Computed values

- α-Al2O3, W in an interstitial position (W_i): DFT-r2SCAN (remark: the spin is unsure; a lower state may be missing) number of unpaired electrons in the +6 charge state 0.0, number of unpaired electrons in the +2 charge state 2, number of unpaired electrons in the +1 charge state 1, number of unpaired electrons in the 0 charge state 0.0, number of unpaired electrons in the -2 charge state 0.0, μ_W in the PAW sphere at defect charge state q = +2 1.66 μ_B
- single selenium atom on a perfect, unsupported hexagonal SiO2 double layer, at the top of the permeation barrier: r2SCAN+rVV10 (remark: within the noise) harmonic wavenumber of the guest with the sheet held still (3rd highest mode, negative if imaginary) -44 cm-1
- the gas-phase dissociative ionization e⁻ + SnMe(OMe) → Sn(OMe) + CH3⁺ + 2 e⁻: ωB97M-V//ωB97X-D3(BJ) (remark: not checked against measurements) minimum energy thermochemically required for the reaction at 0 K 12.23 eV
- B-doped layered hexagonal AlN (4.17% of cation sites, layers held flat), in-plane cell vectors of the wurtzite phase's (0001) plane scaled by -3% biaxial strain, one special quasi-random Al46B2N48 cell: DFT (LDA) (remark: not checked against measurements) relative energy (wurtzite film = 0) 646.9 meV per formula unit